Simulation summary

Within DFT-r2SCAN, Ba2CaLa3Ge3Sn3 [C2] is found to have a mean interatomic distance between calcium and its 7 nearest neighbouring atoms of 3.328 Å and a mean interatomic distance between barium and its 7 nearest neighbouring atoms of 3.443 Å.
tetragonal BaRhPdSb2 [P4/nmm, tetragonal] was studied in DFT-r2SCAN, where its heat of formation equals -0.84 eV atom⁻¹.
monoclinic TiSn2TaSe3S5 [Pm, monoclinic] was studied in rev-vdW-DF2, where its volume equals 23.0 Å³/atom.
Within rev-vdW-DF2, a cubic Co3Ni(111) slab [Pm-3m, cubic] (d_slab = 8.0 Å) is found to have a net magnetic moment μ of 1.39 μ_B/atom.
A neutral missing As atom in monoclinic Al2PAs [C2/m, monoclinic] (32-atom host supercell, chemical potentials taken from the elemental phases) was studied in PET-OMAD-S (machine-learned potential), where its defect formation enthalpy ΔHf equals 1.51 eV.
S substituting for I in orthorhombic RbH2SeI [Pmma, orthorhombic] (1-in-8 replacement) was studied in r²SCAN+D3(BJ), where its net spin magnetisation per cell equals 1 μB and its maximum local spin moment equals 0.112 μB.
H substituting for O in IrO2 [Pa-3] (6.25% H) was studied in DFT-PBEsol, where its density of electronic states g(E) within roughly 0.4 eV on either side of the Fermi level equals 0.586 states/eV per atom.
Cd substituting for Zn in tetragonal Ti2Ir2Co2ZnIn [P-4m2, tetragonal] (1-in-4 replacement) was studied in DFT-r2SCAN, where its cell length a equals 4.338 Å, its c equals 6.129 Å, its ⟨d⟩ from the doped site to its 8 NNs equals 2.690 Å and its ΔV_atom/V_atom equals 1.393 %.
WSi4C5 [R3m] was studied in optB88-vdW (remark: doubtful: the cell's symmetry or starting geometry may have kept it from a lower structure), where its density of electronic states g(E) within roughly 0.4 eV on either side of the Fermi level equals 0.256 states/eV per atom.
Within r²SCAN+rVV10, Ca2CrTaO6 [C2/m] (remark: not the ground state) is found to have a calculated width of the largest electronic gap close to EF of 2.082 eV and a calculated HOMO-LUMO gap of 2.082 eV.
Within DFT-PBEsol, a neutral S-on-Ni antisite defect (site 1 of 2) in monoclinic Ni2GaS3 [Cc, monoclinic] (36-atom host supercell, chemical potentials taken from the elemental phases) is found to have a defect formation enthalpy ΔHf of 1.75 eV.
Within HSE06+D3(BJ), a two-dimensional crystal of monoclinic At2Br [C2, monoclinic] (N = 2 layers) is found to have an ionization potential of 6.53 eV.